Calculated properties

[ωB97X-D3(BJ)] the reactant complex of the gas-phase addition W((CH3)3CN)2(N(CH3)2)2 + CH3OH → W((CH3)3CNH)((CH3)3CN)(N(CH3)2)2(CH3O), singlet: r(H–O) of the scissile bond = 0.97 Å, Mayer bond order of the H–O bond broken in the reaction = 0.92, r_W–O (bond formed during the reaction) = 3.81 Å, W–O Mayer BO (bond made in the reaction) = 0.04, r_H–N (bond formed during the reaction) = 3.00 Å, H–N Mayer BO (bond made in the reaction) = 0.00